## CrB-type SrGe, (010)-oriented surface, outermost layer Sr, subsurface Ge
r²SCAN results
directionally averaged tensile surface stress: 0.7 N/m

## SiTe (space group #166)
r2SCAN+rVV10 results
relaxation strain of the exfoliated layer: -1.6 %
center-to-center distance between adjacent layers in the bulk: 3.99 Å
shortest interlayer contact: 2.70 Å